DFT results

- Ir2Ga (Cmc2_1): r²SCAN interband ε_2 averaged over 800–2500 nm 42
- Mg2Pd2Sn (Immm): r²SCAN energy width ΔE of the hyperbolic window 0.00 eV, interband ε_2 averaged over 800–2500 nm 26
- U2N2Po (I4/mmm): r²SCAN density of states at the Fermi level with spin-orbit coupling 0.40 per eV per atom
- CrFeIr2 (Pmm2): r²SCAN Cr-site μ_spin magnitude (incl. SOC) 2.49 μB, Fe-site μ_spin magnitude (incl. SOC) 3.01 μB
- MoPd4Pt3 (Pmmn): r²SCAN average QTAIM atomic volume of Mo 12.4 Å3, average QTAIM atomic volume of Pd 14.9 Å3, average QTAIM atomic volume of Pt 16.1 Å3
- KLi2PS4 (I-42m): r²SCAN E(VB) − E(VB−1) 0.01 eV
- C10H12CoNO7P (P-1): r2SCAN+rVV10 shear elastic modulus 13.8 GPa, Young's modulus E 35.5 GPa, Poisson's coefficient ν 0.29, ρ 2.04 g cm⁻³, K 21.4 GPa, universal anisotropy index A^U 2.9
- Co5Ni (Cmmm): r²SCAN reflectance trough wavelength 450 nm, reflectivity at the dip 57 %
- C17H16N4S (P-1): r2SCAN+rVV10 formation enthalpy 0.00 eV atom⁻¹
- SrLaMgIn (P4mm): r²SCAN N_4d(E_F) of Sr in states/(eV·Sr atom) 0.55, N_5d(E_F) of La in states/(eV·La atom) 1.01, N_4f(E_F) of La in states/(eV·La atom) 0.092, N_5s(E_F) of In in states/(eV·In atom) 0.042, N_5p(E_F) of In in states/(eV·In atom) 0.48
- NpCoGe2 (Cmcm): r²SCAN net magnetization 0.00 μ_B/atom
- CuInAl (P4/nmm): r²SCAN 3p-projected electron count per Al site in the occupied bands 2.2, occupied Al 3p band centre relative to E_F -3.46 eV
- C8H12FeKN8 (C2/c): r2SCAN+rVV10 shear elastic modulus 8.7 GPa, Young's modulus E 21.8 GPa, Poisson's coefficient ν 0.25, ρ 1.58 g cm⁻³, K 13.5 GPa, universal anisotropy index A^U 0.60
- Nb2CSeS (P3m1): r2SCAN+rVV10 bulk modulus K 73 GPa
- V3Cr2B6 (Cmmm): r²SCAN interband part of Im ε(ω) at a photon energy of 3 eV 16, interband part of Im ε(ω) at a photon energy of 5 eV 10
- KPdH2Cl8 (P-1): r2SCAN+rVV10 shifted to the HSE06 gap long-wavelength refractive index 2.21, ε_∞ 4.88, real refractive index (589 nm) 2.43, optical birefringence (λ → ∞) 0.390, birefringence (λ = 589 nm) 0.657, photon energy hν at the 1 per micron onset of direct absorption 1.82 eV